Computed values

AlN(10-10) surface with every top-layer Al capped by one OH and every top-layer N capped by one H, reaction O-H* + WF6 → O-WF5* + HF (first ligand exchange), 0.93 nm² slab cell
functional: transition-state theory on r2SCAN+rVV10
remark: this method missed its lab check on barriers; other bonds change too; the products lie above the transition state
log10 of the rate constant of crossing the barrier in s⁻¹ (from the adsorbed state, 100 °C): 8.2
log10 of the rate constant of crossing the barrier in s⁻¹ (from the adsorbed state, 200 °C): 9.3
log10 of the rate constant of crossing the barrier in s⁻¹ (from the adsorbed state, 300 °C): 10.0
log10 of the rate constant of crossing the barrier in s⁻¹ (from the adsorbed state, 400 °C): 10.5

hydroxylated (101) surface of α-cristobalite SiO2 with 4.9 single silanol groups nm⁻², etch step (*O)3Si(OH) + HF(g) + H2O(g) → (*O)2SiF(OH) + *OH + H2O(g) (HF breaking the Si-O back bond, with H2O as the proton's relay), lateral cell area of 1.63 nm²
functional: transition-state theory on HSE06-D3(BJ)//r2SCAN+rVV10
remark: r2SCAN+rVV10 missed its lab check on barriers; the products lie above the transition state
log10 of the rate constant of crossing the barrier in s⁻¹ (from the adsorbed state, 25 °C): -10.1
log10 of the rate constant of crossing the barrier in s⁻¹ (from the adsorbed state, 250 °C): -0.5

Ge(111) surface with each topmost Ge atom bonded to one H atom, etch step (*Ge)Si(OH)3 + HF(g) + H2O(g) → *GeH + H2O(g) + SiF(OH)3(g) (HF breaking the last Si-Ge back bond, with H2O as the proton's relay), periodic slab with a lateral area of 1.25 nm²
functional: transition-state theory on r2SCAN+rVV10
remark: this method missed its lab check on barriers
log10 of the rate constant of crossing the barrier in s⁻¹ (from the adsorbed state, 25 °C): -7.1
log10 of the rate constant of crossing the barrier in s⁻¹ (from the adsorbed state, 250 °C): 0.5
log10 of the rate constant of crossing the barrier in s⁻¹ (from the adsorbed state, 600 °C): 4.5

fluorinated bixbyite In2O3(111), with 3.4 F per nm², ligand transfer F* + SnCl4 → Cl* + SnFCl3, which hands Cl to a top In atom (originally bonded to 3 O and 3 F), 1.78 nm² cell
functional: transition-state theory on r2SCAN+rVV10
remark: this method missed its lab check on barriers; a higher saddle may lie on the way; the barrier may be largely the molecule's release from another site; the products lie above the transition state; the reagent may bind far more strongly at the surface's O
log10 of the rate constant of crossing the barrier in s⁻¹ (from the adsorbed state, 150 °C): -2.7
log10 of the rate constant of crossing the barrier in s⁻¹ (from the adsorbed state, 250 °C): 0.4
log10 of the rate constant of crossing the barrier in s⁻¹ (from the adsorbed state, 350 °C): 2.5

otherwise uncovered (110) surface of GaAs, reaction CH3* → CH2* + H* (decomposition of an adsorbed fragment; the group's H moves to a surface Ga atom that is two bonds from its site, and its C atom bonds to a surface As atom that is bonded to its site) at two bonded surface atoms (Ga-CH3 and As-H), 1.35 nm² slab cell
functional: transition-state theory on HSE06-D3(BJ)//r2SCAN+rVV10
remark: r2SCAN+rVV10 missed its lab check on barriers
log10 of the rate constant of crossing the barrier in s⁻¹ (400 °C): -11.5
log10 of the rate constant of crossing the barrier in s⁻¹ (550 °C): -7.0
log10 of the rate constant of crossing the barrier in s⁻¹ (700 °C): -3.9

Si(100)-(2×1), with one OH and one H on each dimer, and every OH on the same side of the row, etch step (*Si)2(*SiH)Si(OH) + HF(g) + HF(g) → (*Si)2SiF(OH) + *SiH2 + HF(g) (HF breaking the Si-Si dimer bond, with a second HF as the proton's relay), 1.18 nm² cell
functional: transition-state theory on r2SCAN+rVV10
remark: this method missed its lab check on barriers; a higher saddle may lie on the way; the surface is metastable, as it has a lower form
log10 of the rate constant of crossing the barrier in s⁻¹ (from the adsorbed state, 25 °C): -16.5
log10 of the rate constant of crossing the barrier in s⁻¹ (from the adsorbed state, 250 °C): -3.5
log10 of the rate constant of crossing the barrier in s⁻¹ (from the adsorbed state, 600 °C): 3.4

hydroxylated monoclinic HfO2(001), with 7.6 bridging OH per nm², reaction O-H* + O-GaMe2* → (O)2GaMe* + CH4 (later ligand exchange; following O-H* + GaMe3 → O-GaMe2* + CH4; the grafted Ga is bonded to two O of the surface), 1.06 nm² cell
functional: transition-state theory on HSE06-D3(BJ)//r2SCAN+rVV10
remark: r2SCAN+rVV10 missed its lab check on barriers; may be largely strain
log10 of the rate constant of crossing the barrier in s⁻¹ (100 °C): -8.7
log10 of the rate constant of crossing the barrier in s⁻¹ (200 °C): -4.2
log10 of the rate constant of crossing the barrier in s⁻¹ (300 °C): -1.4
log10 of the rate constant of crossing the barrier in s⁻¹ (400 °C): 0.6

ZnF2(110), ligand transfer F* + BBr3 → Br* + BFBr2, which hands Br to a top Zn atom (originally bonded to 5 F), 1.65 nm² cell
functional: transition-state theory on r2SCAN+rVV10
remark: this method missed its lab check on barriers; a higher saddle may lie on the way; a lower path may exist; the products lie above the transition state
log10 of the rate constant of crossing the barrier in s⁻¹ (from the adsorbed state, 150 °C): 8.8
log10 of the rate constant of crossing the barrier in s⁻¹ (from the adsorbed state, 250 °C): 9.7
log10 of the rate constant of crossing the barrier in s⁻¹ (from the adsorbed state, 350 °C): 10.3

hydroxylated anatase TiO2(001), with 4.7 terminal OH per nm², reaction OH* + N2H4 → NHNH2* + H2O (surface group's replacement), 1.28 nm² cell
functional: transition-state theory on rev-vdW-DF2//r2SCAN+rVV10
remark: not checked against measurements; a barrierless path may exist; the products lie above the transition state
log10 of the rate constant of crossing the barrier in s⁻¹ (from the adsorbed state, 300 °C): 7.4
log10 of the rate constant of crossing the barrier in s⁻¹ (from the adsorbed state, 400 °C): 8.2

β-Si3N4(0001) with 6.0 Si-H and 6.0 NH per nm², etch step (*N)2(*NH)SiH + HF(g) + NH3(g) → (*N)(*NH)SiHF + *NH + NH3(g) (HF breaking the Si-N back bond (to *N), with NH3 as the proton's relay), 1.50 nm² cell
functional: transition-state theory on HSE06-D3(BJ)//r2SCAN+rVV10
remark: r2SCAN+rVV10 missed its lab check on barriers
log10 of the rate constant of crossing the barrier in s⁻¹ (from the adsorbed state, 25 °C): -8.2
log10 of the rate constant of crossing the barrier in s⁻¹ (from the adsorbed state, 250 °C): 0.0
log10 of the rate constant of crossing the barrier in s⁻¹ (from the adsorbed state, 600 °C): 4.3

bare wz-ZnO(10-10) slab, etch step Cl2(g) → Cl (on 1 O and 1 Zn) + Cl (on 2 Zn), with the surface's Zn-O formed, and Zn-O parted (Cl2 breaking its Cl-Cl bond), periodic slab with a lateral area of 1.34 nm²
functional: transition-state theory on RPBE//r2SCAN+rVV10
remark: not checked against measurements; a lower path may exist
log10 of the rate constant of crossing the barrier in s⁻¹ (from the adsorbed state, 25 °C): 9.3
log10 of the rate constant of crossing the barrier in s⁻¹ (from the adsorbed state, 250 °C): 10.9
log10 of the rate constant of crossing the barrier in s⁻¹ (from the adsorbed state, 600 °C): 11.8

hydroxylated α-Al2O3(0001) surface bearing 15.3 bridging OH per nm², reaction O-H* + TiBr4 → O-TiBr3* + HBr (first ligand exchange), periodic cell with a 1.37 nm² cross section
functional: transition-state theory on HSE06-D3(BJ)//r2SCAN+rVV10
remark: r2SCAN+rVV10 missed its lab check on barriers
log10 of the rate constant of crossing the barrier in s⁻¹ (from the adsorbed state, 100 °C): 1.8
log10 of the rate constant of crossing the barrier in s⁻¹ (from the adsorbed state, 200 °C): 4.3
log10 of the rate constant of crossing the barrier in s⁻¹ (from the adsorbed state, 300 °C): 5.9
log10 of the rate constant of crossing the barrier in s⁻¹ (from the adsorbed state, 400 °C): 7.0

otherwise uncovered (110) surface of GaSb, reaction H* + H* → H2(g) (recombinative desorption) at two top atoms that face each other across a trough (Ga-H and Sb-H), 1.58 nm² slab cell
functional: transition-state theory on HSE06-D3(BJ)//r2SCAN+rVV10
remark: r2SCAN+rVV10 missed its lab check on barriers
log10 of the rate constant of crossing the barrier in s⁻¹ (400 °C): 8.0
log10 of the rate constant of crossing the barrier in s⁻¹ (550 °C): 8.9
log10 of the rate constant of crossing the barrier in s⁻¹ (700 °C): 9.5

otherwise uncovered (10-10) surface of InN, reaction Ga(CH3)2* → GaCH3* + CH3* (decomposition of an adsorbed fragment; the group's CH3 moves to a surface In atom that is three or more bonds from its site, and its Ga atom bonds to a surface N atom that is two bonds from its site) at two bonded surface atoms (In-H and N-Ga(CH3)2), 1.61 nm² slab cell
functional: transition-state theory on rev-vdW-DF2//r2SCAN+rVV10
remark: r2SCAN+rVV10 missed its lab check on barriers
log10 of the rate constant of crossing the barrier in s⁻¹ (400 °C): 9.0
log10 of the rate constant of crossing the barrier in s⁻¹ (550 °C): 9.6
log10 of the rate constant of crossing the barrier in s⁻¹ (700 °C): 10.0

uncovered Rh(111) surface, etch step CCl4(g) → CCl3 (on 2 Rh) + Cl (on 3 Rh), where the CCl3 is held only through its Cl, with no bond from its C to the surface (CCl4 breaking its C-Cl bond), lateral cell area of 0.99 nm²
functional: transition-state theory on r2SCAN+rVV10
remark: not checked against measurements; r2SCAN+rVV10's magnetism here may be an artefact
log10 of the rate constant of crossing the barrier in s⁻¹ (from the adsorbed state, 25 °C): 11.8

amorphous Si2N2O surface with 1.7 NH2/nm², 3.4 OH/nm² and 3.4 NH/nm², etch step (*N)(*O)2Si(NH2) + HF(g) + H2O(g) → (*N)(*O)SiF(NH2) + *OH + H2O(g) (HF breaking the Si-O back bond, with H2O as the proton's relay), Si center, neighbors before reaction O (1.63 Å), O (1.64 Å), N (1.71 Å) and N (1.72 Å), scission of the 1.63 Å bond, 1.18 nm² cell
functional: transition-state theory on r2SCAN+rVV10
remark: this method missed its lab check on barriers; a higher saddle may lie on the way; a lower path may exist; its edge-sharing tetrahedra may be unusually reactive; one patch of a glass that a learned potential made; one site of one small amorphous model; the products lie above the transition state; the surface is metastable, as it has a lower form
log10 of the rate constant of crossing the barrier in s⁻¹ (from the adsorbed state, 25 °C): -5.3
log10 of the rate constant of crossing the barrier in s⁻¹ (from the adsorbed state, 250 °C): 2.1
log10 of the rate constant of crossing the barrier in s⁻¹ (from the adsorbed state, 600 °C): 6.0